Simulation summary

Q: What does DFT (r2SCAN) give for an O atom (bonded to 2 Ga; 3.93 Å from the defect) at an O vacancy holding one H (charge -1; as H on metal; the missing O was bonded to 1 In and 2 Zn; nearest metals Zn at 1.2 Å, In at 1.9 Å, Zn at 2.1 Å, Ga at 3.1 Å and Zn at 3.7 Å) in InGaZnO4 in a low-density amorphous state at 5.53 g/cm³ (remark: not checked against measurements; a learned potential made the glass; metals trap two of the electrons, and in HSE06 such forms are almost never as stable as charge +1; includes a lasting rearrangement of the glass; without the cell's charged background, about 0.2 eV higher per unit of positive charge; with the core hole its sign may differ)?
A: The initial-state O 1s binding-energy shift (relative to its element's mean in the defect-free film) is -0.55 eV and the initial-state O 1s binding-energy shift (relative to the same atom without the defect) is 0.30 eV.